First-principles data

Q: What does PBEsol on HSE06 geometries give for a Mn atom occupying a La lattice site (MnLa) in A-type La2O3 (charge 0, spin 2, about C1 symmetry, nucleus: La with 7 O at 2.36 to 2.75 Å, 4.03 Å from the atom with the most spin, mean of 2 alike)?
A: The local spin population from Voronoi analysis is 0.006 electrons.

Task: estimate the r²SCAN with half a core hole result for an O atom (neighbours Ga at 1.88 Å (which has 4 O), Zn at 1.93 Å (4 O), Zn at 2.08 Å (4 O), Zn at 2.11 Å (4 O); 2.5 Å from the defect) at an O vacancy (charge +2; the missing O was bonded to 1 In, 1 Ga and 2 Zn; nearest metals Zn at 2.1 Å, In at 2.2 Å, Zn at 2.3 Å, Ga at 2.6 Å and Ga at 3.6 Å) in InGaZnO4 (amorphous, quench rate = 3 K/ps) (remark: such values missed their lab check; a learned potential made the glass; includes a lasting rearrangement of the glass).
Answer: O K-edge onset energy relative to that of the same atom in the defect-free cell -0.08 eV and shift of the intensity-weighted mean energy of the O K-edge absorption vs. the same atom with the defect absent -0.04 eV

Task: estimate the r²SCAN ΔSCF result for an O atom (neighbours Ga at 1.92 Å (which has 3 O), Zn at 1.93 Å (4 O), In at 2.17 Å (6 O), In at 2.50 Å (4 O); 2.44 Å from the defect) at an O vacancy holding one H (charge -1; as H on metal; the missing O was bonded to 2 In and 2 Ga; nearest metals In at 1.6 Å, In at 2.1 Å, Ga at 2.2 Å, Ga at 2.3 Å and Zn at 3.4 Å) in amorphous multicomponent oxide with In, Ga and Zn cations in a mole ratio of 2:3:1 (remark: not checked against measurements; a learned potential made the glass; metals trap two of the electrons, and in HSE06 such forms are almost never as stable as charge +1; without the cell's charged background, about 0.2 eV higher per unit of positive charge).
Answer: O 1s chemical shift in binding energy, referenced to the average of all O sites in the defect-free film -0.09 eV

Q: What does r²SCAN+rVV10 give for t-Hf0.5Zr0.5O2 (space group P42/nmc) with 3.12% Sr on cation sites, 1.56% compensating V_O and 1.56% uncompensated V_O, each per O site (stress-free, Zr16Hf15SrO62 SQS supercell, one configuration) (remark: the tetragonal cell is distorted, and is tetragonal only on average)?
A: The average Bader charge per Sr atom is 1.60 e, the average Bader charge per Hf atom is 2.73 e, the average Bader charge per Zr atom is 2.62 e and the average Bader charge per O atom is -1.36 e.

Q: What does CCSD(T)//ωB97X-D3(BJ) give for the gas-phase dissociative electron attachment e⁻ + SiCpH3 → SiCpH2⁻ + H (remark: not checked against measurements)?
A: The thermodynamic energy threshold E_thr at 0 K is 2.29 eV.

Q: What does hybrid DFT (HSE06) give for an Al–B defect pair (AlSi–BSi) in 3C-SiC in F-43m, cubic (3C polytype, charge -1, spin 1/2, about Cs symmetry, nucleus: B with 4 C at 1.69 to 1.86 Å, part of the defect, 1.69 Å from the atom with the most spin) (remark: in a test radical the isotropic part was over 25% off the all-electron value)?
A: The smallest-magnitude principal value of the ¹¹B hyperfine tensor is -16.3 MHz, the ¹¹B principal hyperfine component A2 (intermediate in magnitude) is -22.0 MHz, the ¹¹B principal hyperfine component Azz (largest in magnitude) is -24.1 MHz and the core-polarization correction to the ¹¹B Fermi-contact hyperfine coupling is -0.81 MHz.

Task: estimate the PBEsol on HSE06 geometries result for a S–Zr defect pair (SN–ZrAl) in wurtzite AlN (charge +1, spin 1/2, about Cs symmetry, nucleus: Al with 3 N at 1.85 to 1.86 Å and 1 S at 2.20 Å, 3.83 Å from the atom with the most spin) (remark: the isotropic part lacks core polarization).
Answer: isotropic ²⁷Al HFCC 35.7 MHz and ²⁷Al dipolar hyperfine coupling b (A∥ = a_iso + 2b) 2.86 MHz

Q: What does hybrid DFT (HSE06) give for the Co interstitial (Co(i)) in B-Nb2O5 (remark: a lower state may be missing; a further charge may be stable; this method missed its lab check)?
A: The lower limit of the stable charge states is 0.00 e.